First-principles data

crystal & space group & system & method & remark & result \\
\hline
Si$_2$N$_2$O & - & Si primary knock-on atom (PKA), sinoite-type, a > b > c, 3 N + 1 O coordinated site, 200 atoms, T = 0 K, PKA direction [0.4 -1 0.14], 32° off the closest bond, passing 0.5 Å from the Si atom 3.0 Å ahead, one run with a 56.3 eV recoil & DFT (r2SCAN) & not checked against measurements & potential energy over the perfect crystal's (at the trajectory's highest frame) 43.69 eV \\
ordered In$_{0.5}$Ga$_{0.5}$As & - & Ga primary knock-on atom (PKA), CuAu-ordered ZB, knock-on atom with 4 As neighbours, 144-atom box at 0 K, near-[$\bar{1}$$\bar{1}$$\bar{1}$] recoil (≈3° off), 68° off the nearest bond, undeflected path passing 2.2 Å from the In atom 3.5 Å ahead, single 7.57 eV recoil run & PBEsol on r²SCAN geometries & not checked against measurements & potential energy over the perfect crystal's (at the trajectory's highest frame) 5.61 eV \\
InGaZnO4 & - & recoiling O atom, layered, Ga/Zn-ordered structure, axes b < a < c, bonded to 3 In and 1 Zn, 182-atom cell at 0 K, kicked along [0.04 1 0.49], 31° from pointing at a bonded neighbour, on a line that passes 1.1 Å from the O atom 2.6 Å ahead, one trajectory after a recoil of 20.6 eV & r²SCAN molecular dynamics & may be off, as a trajectory didn't conserve energy well & potential energy over the perfect crystal's (at 28.57 fs) 9.98 eV; potential energy over the perfect crystal's (at 42.39 fs) 13.62 eV; potential energy over the perfect crystal's (at 64.94 fs) 14.96 eV; potential energy over the perfect crystal's (at 94.82 fs) 15.61 eV; potential energy over the perfect crystal's (at 139.4 fs) 13.78 eV; potential energy over the perfect crystal's (at 210.13 fs) 12.48 eV \\
AlF$_3$ & - & F primary knock-on atom (PKA), α-AlF$_3$ structure, struck atom bonded to 2 Al, 176-atom cell, T = 0 K, recoil about 3° off [11$\bar{2}$0] and 39° off the nearest bond vector, passing 0.2 Å from the F atom 4.8 Å ahead, one 22.6 eV recoil run & PBEsol on r²SCAN geometries & not checked against measurements & potential energy over the perfect crystal's (at the trajectory's highest frame) 17.07 eV \\
AlN & P63mc & recoiling Al atom, wurtzite structure, bonded to 4 N, 192-atom cell at 0 K, kicked along [-0.52 1 -0.48 0.13], 41° from pointing at a bonded neighbour, on a line that passes 0.4 Å from the Al atom 3.1 Å ahead, one trajectory after a recoil of 61.6 eV & r²SCAN molecular dynamics & - & potential energy over the perfect crystal's (at 405.54 fs) 21.77 eV; potential energy over the perfect crystal's (at 609.14 fs) 17.40 eV \\
BN & F$\bar{4}$3m, no. 216 & B primary knock-on atom (PKA), single 27.1 eV recoil event in a 184-atom cell at 0 K, 4-fold N coordination, launched ~3° from [110] and 38° from the vector to a bonded neighbour, initial line of flight passing 0.1 Å from the B atom 2.5 Å ahead & RPBE on r²SCAN geometries & not checked against measurements & potential energy over the perfect crystal's (at the trajectory's highest frame) 22.08 eV \\
AlSb & F$\bar{4}$3m, no. 216 & Sb primary knock-on atom (PKA), struck atom bonded to 4 Al, 17.2 eV transferred, single event, 144 atoms per cell, 0 K, initial momentum along [-0.2 -1 -0.57], 29° off the direction to a bonded atom, Al lying 2.3 Å downrange at a lateral offset of 1.3 Å & r²SCAN molecular dynamics & - & potential energy over the perfect crystal's (at 7.33 fs) 0.73 eV; potential energy over the perfect crystal's (at 11.77 fs) 1.86 eV; potential energy over the perfect crystal's (at 16.43 fs) 3.15 eV; potential energy over the perfect crystal's (at 24.08 fs) 4.01 eV; potential energy over the perfect crystal's (at 35.33 fs) 4.73 eV; potential energy over the perfect crystal's (at 50.31 fs) 6.87 eV \\
Sb2Te3 & - & recoiling Te atom, tetradymite structure, bonded to 6 Sb, 140-atom cell at 0 K, at r2SCAN+rVV10's lattice, kicked along [-0.35 1 -0.65 0.03], 36° from pointing at a bonded neighbour, on a line that passes 0.9 Å from the Te atom 4.2 Å ahead, one trajectory after a recoil of 10.9 eV & HSE06 on r²SCAN geometries & not checked against measurements & potential energy over the perfect crystal's (at the trajectory's highest frame) 7.50 eV \\